Calculated properties

[DFT (r2SCAN)] Al7InN8 in #8, strontium atom occupying an aluminum lattice site (SrAl), chemically ordered alloy, 2a site, 4 N neighbors, mean bond length 1.91 Å (remark: this charge state isn't settled): nearest-neighbour Sr–N distance, charge state +1 = 2.33 angstrom, strontium displacement from the lattice site in the +1 charge state = 0.09 angstrom
[DD-RSH-CAM] silicon carbodiimide nitride in #41, strontium atom occupying a silicon lattice site (SrSi): nearest-neighbour Sr–N distance, charge state -1 = 2.37 angstrom, strontium displacement from the lattice site in the -1 charge state = 1.25 angstrom, nearest-neighbour Sr–N distance, charge state -2 = 2.37 angstrom, strontium displacement from the lattice site in the -2 charge state = 1.05 angstrom
[DD-RSH-CAM] Al3YN4 in #8, strontium atom occupying an yttrium lattice site (SrY), atomically ordered alloy: nearest-neighbour Sr–N distance, charge state +3 = 2.22 angstrom, strontium displacement from the lattice site in the +3 charge state = 0.28 angstrom, nearest-neighbour Sr–N distance, charge state +1 = 2.24 angstrom, strontium displacement from the lattice site in the +1 charge state = 0.19 angstrom, nearest-neighbour Sr–N distance, charge state 0 = 2.25 angstrom, strontium displacement from the lattice site in the 0 charge state = 0.16 angstrom